Simulation summary

With r2SCAN meta-GGA, we obtain for indium carbide (In3C2) (P2_1/m) a theoretical density of 6.19 g/cm³, a cohesive energy (E_coh) of 4.47 eV/atom and a N(EF) of 0.28 per eV per atom.

Calculations on NbCo3P2 (Pm) with r2SCAN+rVV10 yield a maximum local magnetic moment of 1.45 μ_B, a saturation magnetisation μ_0M_s of 0.39 T, a modulus of the electron spin polarization P(EF) of 64 % and an energy of the lowest non-ferromagnetic order relative to the ferromagnetic state of 6 meV per magnetic atom.

With r2SCAN meta-GGA, we obtain for calcium beryllium oxide (CaBe3O4) (Pca2_1) a V/N of 8.7 Å³/atom.

With r2SCAN+U, we obtain for a (11-1) slab of manganese iron oxide (MnFe2O4) (Pm) a surface formation energy of 1.38 J m-2.

With r2SCAN+rVV10, we obtain for silver indium iodide (AgInI2) (P-42_1m) a magnetic moment of 0.00 μ_B/atom.

With r2SCAN meta-GGA, we obtain for a (11-20) slab of manganese iron silicide (MnFe3Si4) (R3) a surface formation energy of 1.98 J m-2.

With r2SCAN+rVV10, we obtain for mercury beryllium oxide (HgBeO2) (P2_1) a V/N of 11.8 Å³/atom.

Calculations on CdGaAsO (P-3) with r2SCAN+rVV10 yield a calculated band gap Eg of 0.32 eV.

Calculations on Hf2Nb2Cu3 (P6/mmm) (no spin) with r2SCAN meta-GGA yield a theoretical density of 10.78 g/cm³, a cohesive energy (E_coh) of 5.41 eV/atom and a N(EF) of 0.853 per eV per atom.

With HSE06 hybrid DFT, we obtain for Mo2MgCN2 (R-3m) a calculated band gap Eg of 0.00 eV.

Calculations on scandium silicide (ScSi) (P-62m) with r2SCAN meta-GGA yield a V/N of 20.3 Å³/atom.

With HSE06 hybrid DFT, we obtain for aluminum vanadium oxide (Al2VO4) (Imma) a calculated Eg^dir of 2.31 eV, a theoretical density of 4.15 g/cm³ and an energy above the convex hull of competing phases of 14 meV atom⁻¹.

With r2SCAN meta-GGA, we obtain for intermetallic FeOs (P4/nmm) a bulk modulus of 238 GPa.

With r2SCAN meta-GGA, we obtain for rhenium osmium boride (Re4Os5B) (P-3m1) a V/N of 13.5 Å³/atom.

Calculations on titanium vanadium antimonide (TiVSb) (Pnma) with r2SCAN meta-GGA yield a G of 59 GPa and a modulus of elasticity in tension of 149 GPa.

Calculations on calcium indium germanide (CaIn3Ge4) (P3m1) with r2SCAN meta-GGA yield a ΔHf of -0.19 eV/atom.

With r2SCAN+rVV10, we obtain for copper gold oxide (Cu2Au2O3) (I4_1/amd) a G of 27.6 GPa and a modulus of elasticity in tension of 77.9 GPa.

With r2SCAN meta-GGA, we obtain for indium germanide (InGe) (Fm-3m) a V/N of 23.2 Å³/atom.

With r2SCAN+U+rVV10, we obtain for alpha-V2O5 a theoretical density of 3.49 g/cm³ and an energy above the convex hull of competing phases of 5 meV atom⁻¹. Experiment gives it a density of 3.36 g/cm³ (293 K).

With r2SCAN+rVV10, we obtain for Zn2OSe (P41212) a theoretical density of 5.55 g/cm³, an energy above the convex hull of competing phases of 124 meV atom⁻¹ and a cohesive energy (E_coh) of 3.35 eV/atom.

Calculations on strontium silicide (SrSi8) (P-3m1) with r2SCAN meta-GGA yield a magnetic moment of 0.00 μ_B/atom.

Calculations on AlVO3 (R-3) with r2SCAN+U yield a calculated Eg^dir of 1.45 eV.

Calculations on barium zirconium selenide (BaZrSe3) (Pnma) with G0W0@r2SCAN (with r2SCAN's spin-orbit coupling added) yield a calculated lowest direct G₀W₀ quasiparticle gap including SOC of 1.47 eV and a calculated G0W0+SOC direct–fundamental gap difference of 0.00 eV.

Calculations on copper vanadium oxide (CuVO3) (R3c) with r2SCAN meta-GGA yield a ΔHf of -1.85 eV/atom.